Calculated properties

[r²SCAN+rVV10] BaAl2Se4 (space group Cccm, #66): pressure derivative of the band gap = 0.1 meV/GPa, calculated volumetric deformation potential of the energy gap = 0.00 eV, bulk modulus B = 32.5 GPa